Computed values

According to r²SCAN, TiSi2 in No. 63 (C49 phase (a < c < b setting), shear on the (010) plane in the [001] direction, remaining stress components relaxed to zero) has a distance between the Ti-Si neighbours that the load stretches most (at 17.5% shear strain) of 3.056 Å, a distance between the Ti-Si neighbours that the load stretches most (at 18.5% shear strain) of 3.107 Å, a distance between the Ti-Si neighbours that the load stretches most (at 19.2% shear strain) of 3.148 Å, a distance between the Ti-Si neighbours that the load stretches most (at 20.1% shear strain) of 3.197 Å and a distance between the Ti-Si neighbours that the load stretches most (at 21% shear strain) of 3.258 Å. According to DD-r2SCAN, the (Ta_Hf + N_O) complex in monoclinic HfO2 (lowest-energy configuration for each charge state) (remark: the pair may not be bound; the supercell may bias an open shell's anisotropy; not checked against measurements) has a lowest principal value of the elastic dipole (positive if it expands the crystal) (charge +3, Fermi level at the valence band top) of -6.5 eV, a middle principal value of the elastic dipole (positive if it expands the crystal) (charge +3, Fermi level at the valence band top) of 0.3 eV and a highest principal value of the elastic dipole (positive if it expands the crystal) (charge +3, Fermi level at the valence band top) of 9.0 eV. At the TASK level, interstitial H near the Al2O3/Si(001) interface (6.3 Å into the amorphous Al2O3 from interface 1, the upper (001) face of Si against Al2O3, bonded to 1 O at charge +1, bonded to 2 Al at charge -1) (remark: one site in one model; includes a wider rearrangement of the stack; not converged with the cell's size; its depth differs with its charge; the same calculation in HSE06 missed its lab check) shows a transition level above valence band of Si (+1/-1) of 0.83 eV. At the HSE06 on r2SCAN geometries level, a hydroxyl's O at interstitial H (charge -1; with two electrons trapped on metals) in amorphous In-Ga oxide (In:Ga = 1:5) (remark: such values missed their lab check; a learned potential made the glass; some sites may ionize in a larger cell; some sites aren't minima in HSE06; most sites include a lasting rearrangement of the glass; most sites are probably less stable than at charge +1) shows a size of the quadrupole coupling C_Q of ¹⁷O (mean over 33 sites) of 6.15 MHz, a size of the quadrupole coupling C_Q of ¹⁷O (lowest of 33 sites) of 3.92 MHz, a size of the quadrupole coupling C_Q of ¹⁷O (highest of 33 sites) of 7.33 MHz, a scatter (1σ) of the size of the quadrupole coupling C_Q of ¹⁷O (over 33 sites) of 0.84 MHz, a size of the quadrupole coupling C_Q of ¹⁷O (mean over the 11 sites where it's bonded to 2 Ga) of 6.26 MHz and a size of the quadrupole coupling C_Q of ¹⁷O (mean over the 4 sites where it's bonded to 3 Ga) of 5.76 MHz. According to r2SCAN+rVV10, an N atom (in ClH3NSi; bonded to 2 H and Si; accepting an H bond from O, donating an H bond to O) of the adsorbed product of the step O-SiHCl2* + NH3 → O-SiHCl(NH2)* + HCl (earlier: SiHCl3 binds at O-H and loses Cl as HCl) on low-cristobalite SiO2 (101) facet terminated by single silanols at 4.9/nm² (coverage 0.61 × 10¹⁴ cm⁻²) (remark: the product may have lower forms) has a shortest bond length N-H of 1.01 Å, a longest bond length N-H of 1.02 Å, a bond length N-Si of 1.72 Å, a hydrogen-bond length from H to its acceptor (accepted from O) of 1.83 Å, a hydrogen-bond length from H to its acceptor (donated to O) of 2.20 Å and a height above the adsorbate-free surface's top heavy atom of 1.4 Å. At the harmonic transition-state theory on optB88-vdW//rev-vdW-DF2 level, the bond-breaking step CH3CH(CH3)OH* → CH3CH(CH3)O* + hydrogen adatom on iridium (111) with a preadsorbed PF3 density of 2.9 nm⁻² (A = 1.03 nm²) (remark: the same calculation in rev-vdW-DF2 missed its lab check on clean surfaces' barriers; may be too fast, as any rise to the separated fragments isn't counted) shows a log10 of the forward rate constant in s⁻¹ (200 °C) of 6.0, a log10 of the forward rate constant in s⁻¹ (300 °C) of 7.1 and a log10 of the forward rate constant in s⁻¹ (400 °C) of 7.9. At the HISS level, substitutional N on the O site near the interface of Al2O3 on GaN(0001) (interface 2 between GaN (N face, (000-1)) and amorphous Al2O3, 1.1 Å into the Al2O3, 3 Al nearest neighbours) (remark: one site in one model; the same calculation in HSE06 missed its lab check) shows an effective correlation energy U (charge 0) of 1.49 eV. At the PBEsol ΔSCF on HSE06 geometries level, a Si atom (bonded to 2 O at 1.60 to 1.75 Å and 2 N at 1.67 Å; 1.6 Å from the defect's centre; 1.0 Å into the amorphous Si4O5N2 from the interface) at an N vacancy (charge +1; 0.4 Å into the amorphous Si4O5N2 from the interface) in a stack of Si4O5N2 on Si(001) (remark: atoms' shifts narrowly missed their lab check; one small model of the interface; atoms move off their sites; the frozen core made Si's shifts 12% too large in test molecules) shows a core-level Si 2p binding-energy shift (relative to the same atom without the defect) of 1.30 eV, an initial-state part of the Si 2p shift (relative to the same atom without the defect) of 1.27 eV and a final-state (screening) part of the Si 2p shift (relative to the same atom without the defect) of 0.03 eV. At the BEEF-vdW on rev-vdW-DF2 geometries level, an ordered monolayer of the silanetriol C6H7F9O3Si (O-H* + R-Si(OH)3 → O-Si(OH)2R* + H2O, R = 1H,1H,2H,2H-perfluorohexyl) on hydroxylated α-Al2O3(0001) surface with 15.3 bridging OH groups per nm² (remark: this kind of calculation missed its lab check; the silanes aren't cross-linked) shows a packing density with the lowest energy per molecule (out of 2.56 and 3.41) of 3.41 molecules/nm². At the HSE06 level, the (Si_Y + N_O) complex in cubic Y2O3 in No. 206 (charge -1, spin 1/2, on the Y site with 6 O at a mean 2.28 Å, about C1 symmetry, nucleus: O with 4 Y at 2.22 to 2.38 Å, 2.38 Å from the atom with the most spin) (remark: this charge is never the stable one) shows a net p spin on the atom (in its PAW sphere) of 0.013 electrons. According to r²SCAN, Rh on Al's site in InAl3As4 in P-43m (an ordered alloy) (remark: this charge state isn't settled) has a Bader charge of the Rh atom (defect charge 0) of -0.06 e and a Bader charge of the Rh atom (defect charge -1) of 0.04 e. At the LAK on r2SCAN geometries level, an O atom (bonded to 1 In and 3 Zn; 3.20 Å from the defect) at an O vacancy (charge 0; the missing O was bonded to 4 Zn; nearest metals Zn at 1.6 Å, Zn at 1.7 Å, Zn at 1.8 Å, Zn at 1.8 Å and Ga at 3.5 Å) in amorphous oxide with a metal composition of In:Ga:Zn = 1:1:4 (remark: such values missed their lab check; a learned potential made the glass) shows a quadrupole coupling C_Q of ¹⁷O of -1.95 MHz. At the HSE06 level, a regular Si atom (as a self-trapping site) near the interface of HfO2/nitrided SiO2 on Si(001) (2.3 Å into the amorphous SiO2 from interface 1, the upper (001) face of Si against SiO2, at a site bonded to 4 O) (remark: one site in one model) shows a net spin moment (charge state 0) of 0.00 μB. According to r2SCAN+rVV10, Hf0.5Zr0.5O2:(Sc,F) in the polar Pca2₁ phase, 3.12% cation-site Sc and 1.56% anion-site F (0 GPa, Zr16Hf15ScO63F quasirandom supercell, single configuration, single domain, 1-axis on the long axis, 3-axis on the polarization vector as defined from cubic fluorite) has a clamped-ion piezoelectric constant e33 of 0.63 C/m², an internal-strain part of the piezoelectric constant e33 of -2.08 C/m² and a clamped-ion elastic constant C33 of 434 GPa. At the PBEsol level, I_Ge in Ge-I (charge state +1) (remark: rough, as its electronic state depends on the k-points; the host's gap nearly or wholly closes in this functional; the force constants are rough) shows an on-site force constant of I (softest direction) of 2.7 eV/Å², an on-site force constant of I (intermediate direction) of 2.7 eV/Å² and an on-site force constant of I (stiffest direction) of 3.2 eV/Å². According to r²SCAN, Fe_Y in rhombohedral YOF in No. 166 has a local moment on the Fe atom (charge -2, in its PAW sphere) of 3.06 μB and a local moment on the Fe atom (charge -3, in its PAW sphere) of 2.50 μB.